First-principles data

[optB88-vdW//rev-vdW-DF2] CH2NH* dissociation to CHNH* + H* on Si-terminated RhSi(011), a MnP-type structure indexed with b < a < c (remark: the same calculation in rev-vdW-DF2 missed its lab check): activation barrier relative to the adsorbed reactant = 0.76 eV, transition-state energy relative to the gas-phase reactant = -0.72 eV
[transition-state theory with Eckart tunneling on r2SCAN-D4//ωB97X-D3(BJ)] vapor-phase oxidative addition (OA) step RhCl(CO) + N2H4 → Rh(NH2)2Cl(CO) (remark: the same calculation in ωB97M-V missed its lab check on rates; part of the path wasn't followed, so the barrier may be higher; needs a change of spin, so may be far slower; a far lower saddle may exist; may be far slower at low pressure; another path may be far faster): log10 of the triplet-channel high-pressure limiting rate coefficient in cm³ molecule⁻¹ s⁻¹ at 100 °C = -14.3, log10 of the triplet-channel high-pressure limiting rate coefficient in cm³ molecule⁻¹ s⁻¹ at 200 °C = -14.1, log10 of the triplet-channel high-pressure limiting rate coefficient in cm³ molecule⁻¹ s⁻¹ at 300 °C = -13.9, log10 of the triplet-channel high-pressure limiting rate coefficient in cm³ molecule⁻¹ s⁻¹ at 400 °C = -13.7
[DFT (r2SCAN)] amorphous-phase Ga2O3, O atom (bonded to 3 Ga; 3.30 Å from the defect) at interstitial H (charge +1; as a hydroxyl; nearest metals Ga at 2.5 Å, Ga at 2.6 Å, Ga at 2.6 Å, Ga at 3.2 Å and Ga at 3.3 Å) (remark: not checked against measurements; a learned potential made the glass; without the cell's charged background, about 0.2 eV higher per unit of positive charge; with the core hole its sign may differ): O 1s XPS binding energy shift (initial-state approximation) referenced to the mean of all O sites in the defect-free film = 0.07 eV, O 1s binding energy shift without final-state effects, relative to the same atom in the absence of the defect = -0.02 eV
[transition-state theory on optB88-vdW//r2SCAN+rVV10 (no better than guessing on published processes)] clean TiN(100) versus amorphous Al2O3 with a surface OH density of 7.2 per nm², initial uptake of bis(tert-butylimido)bis(dimethylamido)molybdenum after the inhibitor (dimethylamino)trimethylsilane (100 Pa; a layer with a one-molecule gap in each cell wherever it stays), partial pressure of the precursor: 10 Pa (remark: r2SCAN+rVV10 missed its lab check on sticking probabilities; first steps on ideal surfaces, not a film's selectivity; one patch of a glass that a learned potential made; the limits are for a further step that takes 1 s or no time; the slab has a lower form; this approach missed its lab check on selectivity): lower end of the estimated range of log10 of the TiN(100) versus Al2O3 uptake-rate ratio at 150 °C = 0.0, log10(r_TiN(100)/r_Al2O3) upper bound (150 °C) = 3.8
[CCSD(T)//ωB97X-D3(BJ)] gas-phase DI channel e⁻ + CH2=CF → 2e⁻ + C2HF + H⁺, parent molecule: 1-fluorovinyl radical (remark: not checked against measurements): thermochemical threshold at 0 K = 15.75 eV
[RPBE//rev-vdW-DF2] tetragonal pentaniobium trisilicide in I4/mcm, No. 140: ΔHf(298 K), harmonic approximation = -0.675 eV/atom
[rev-vdW-DF2] reaction Al(C2H5)2(dmap)* → Al(C2H5)(dmap)* + C2H5* on Al-terminated θ-CuAl2(001), dmap: 1-dimethylamino-2-propoxide (remark: this method missed its lab check; the barrier may be far too high, as the path may not begin at the reactant's lowest pose): activation barrier relative to the adsorbed reactant = 0.99 eV, transition-state energy relative to the gas-phase reactant = -0.81 eV
[ωB97M-V without VV10//ωB97X-D3(BJ)] gaseous SiH2Cl2, name: dichlorosilane (DCS): permanent dipole moment = 1.17 D, static isotropic electronic polarizability α_iso = 8.01 Å3
[transition-state theory on r2SCAN+rVV10] InP(100)-(2×2), ending in P dimers with one H each, etch step *PH + HI(g) → I (on 1 P) + *PH-H (HI splitting its H-I bond), cell area 1.39 nm² (remark: not checked against measurements; a lower path may exist): log10 of the rate of passing over the activation barrier in s⁻¹ per available site, gas reactant at 1 Torr, 25 °C = -8.7, log10 of the rate of passing over the activation barrier in s⁻¹ per available site, gas reactant at 1 Torr, 250 °C = -3.8, log10 of the rate of passing over the activation barrier in s⁻¹ per available site, gas reactant at 1 Torr, 600 °C = -1.2, lg(k/s⁻¹) at 25 °C, reactant already adsorbed = -4.2, lg(k/s⁻¹) at 250 °C, reactant already adsorbed = 3.1, lg(k/s⁻¹) at 600 °C, reactant already adsorbed = 7.0
[r2SCAN+rVV10] OH-terminated amorphous Ta2O5 (4.7 OH nm⁻²), MoO2Cl2 adsorbed on a full inhibitor layer of ethanol (bound by EtOH + OH* → C2H5O* + H2O; 4.7 per nm²), less one molecule per cell,, supercell area of 1.27 nm² (remark: not checked against measurements; one patch of a glass that a learned potential made; the slab has a lower form): energy of molecular adsorption, with negative values meaning bound = -1.22 eV
[scalar-relativistic r2SCAN] pair of neutral Mo and Hf atoms in vacuum, lowest electronic state found, interaction energy divided by the bare nuclear Coulomb repulsion (remark: not checked against measurements): screening function at r = 0.8 Å = 0.0109, screening function at r = 0.9 Å = 0.00723, screening function at r = 1 Å = 0.00478
[hybrid DFT (HSE06)] interstitial O in a stack of amorphous HfO2 sandwiched between W(110) electrodes, with an excess of 6.2 O per nm², interface #1, 1.3 Å from the electrode's outermost atomic layer, 8.8×10¹³/cm² (remark: one site in one model; includes a wider rearrangement of the stack; not checked against measurements): defect formation energy at the electrode Fermi level, referenced to O2 molecules = -3.74 eV
[r2SCAN-D4//ωB97X-D3(BJ)] gaseous Co(C2H4), name: (ethylene)cobalt (remark: a ground state's spin is unsure): ΔE_elec (quartet − doublet) = 0.06 eV
[r2SCAN+rVV10//rev-vdW-DF2] reaction Ru(C6H6)(chd)(g) + 12 O2(g) → Ru(s) + 12 CO2(g) + 7 H2(g), chd: 1,3-cyclohexadiene (remark: this method missed its lab check, putting depositions too far uphill): reaction energy without zero-point or thermal corrections = -47.15 eV, reaction Gibbs energy at 200 °C with all gaseous species at partial pressures of 1 bar = -51.28 eV, reaction Gibbs energy at 300 °C with all gaseous species at partial pressures of 1 bar = -51.95 eV, reaction Gibbs energy at 400 °C with all gaseous species at partial pressures of 1 bar = -52.65 eV
[r2SCAN+rVV10] F-adsorbed Si(100) (θ = 3.4 F/nm², clean starting surface: p(2×2), buckled dimers), cell area 1.18 nm²: broken back-bond count per simulation cell = 0.0
[DFT (LDA)] wurtzite GaN doped with 29.2% Sc on the cation sites, no applied stress, one SQS realization with cell contents Ga34Sc14N48 (remark: not checked against measurements): ε⊥^S (static, E ⊥ c) = 10.82, c-axis static dielectric constant, strain-clamped = 13.04
[r2SCAN with HSE06 band edges + a polaron self-interaction correction] InAl7N8 in Cm, Zn on In's site, an ordered alloy (remark: the host's gap may be too narrow; this method missed its lab check): transition level ε(1-/0) measured from the VBM = 1.21 eV, transition level ε(1-/0) measured down from the CBM = 3.32 eV
[transition-state theory on r2SCAN+rVV10] model SiOCH: methylated a-SiO2, 2.8 Si-CH3 nm⁻², 1.4 OH nm⁻², reaction O-H* + Mo(MeCp)(CO)2(NO) → O-Mo(CO)2(NO)* + MeCpH (Mo(MeCp)(CO)2(NO) = dicarbonyl(methylcyclopentadienyl)(nitrosyl)molybdenum), 1.45 nm² supercell, gas pressure 10 Pa (remark: this method missed its lab check on sticking probabilities; one patch of a glass that a learned potential made; the slab may have a lower form): log10(r_net / s⁻¹) per site at 150 °C, competing reactions neglected = -9.3, log10(r_net / s⁻¹) per site at 250 °C, competing reactions neglected = -7.0, log10(r_net / s⁻¹) per site at 350 °C, competing reactions neglected = -5.9, log10(r_net / s⁻¹) per site at 450 °C, competing reactions neglected = -5.3
[CCSD(T)//ωB97X-D3(BJ)] the gas-phase dissociative ionization e⁻ + HfHCl2 → HfHCl + Cl⁺ + 2 e⁻ (remark: not checked against measurements): thermochemical threshold at 0 K = 18.21 eV
[B3LYP-D4/C-PCM] HF-induced Si–N bond rupture in SiH(NH2)2–NHSiH3 (a model compound for polysilazane or hydrogen-rich nitride) in aqueous media, microsolvated by 3 extra waters, 1 mol/L etchant, associative route (remark: this method missed its lab check; probably overstates the barrier, as another protonated group would leave first; ωB97M-V's Si-N barriers are far below those from measured etch rates): increase in Gibbs energy at 25 °C across the pair of points setting the barrier in ωB97M-V = 59.8 kJ/mol
[DD-PBE0] interstitial oxygen in amorphous indium gallium oxide (In:Ga = 3:1), at a site where it rests at charge 0 as a peroxide ion, with O bonded to In at 2.13 Å, In at 2.32 Å, In at 2.38 Å, and O bonded to In at 2.14 Å, In at 2.15 Å, Fermi level at the conduction band minimum, against ½O2 (remark: a learned potential made the glass; not checked against measurements, and a related check on crystals missed; one site in one model): formation energy in charge state 0 = 1.22 eV
[PBEsol + Boltzmann transport with a constant mean free path] La5Cu4P4O4Cl2 in I4/mmm, r2SCAN structure (remark: the same calculation in r2SCAN missed its lab check; may not be converged; so anisotropic that a polycrystal's value can lie far from the mean; numerically unsure, as it hardly conducts in one direction): single-band carrier concentration at 295 K from the absolute value of the mean RH = 0.124 ×10²² cm⁻³
[optB88-vdW//r2SCAN+rVV10] bare TiN(100), RuO4 adsorbed on a full inhibitor layer of thiophene (bound by thiophene → C4H3S* + ½ H2; 3.9 per nm²), less one molecule per cell,, 1.78 nm² cell (remark: not checked against measurements; its electronic state is in doubt): energy of molecular adsorption, with negative values meaning bound = -4.39 eV
[r2SCAN+rVV10] unsupported 2-cation-layer (100) slab cleaved from ferroelectric o-ZrO2 (Pca21), c as the polar axis, unpassivated (remark: not checked against measurements; the film left that phase as it relaxed, and what it became depends on the search): mean bond length in cation plane 1 from each surface, averaged over both sides = 2.025 angstrom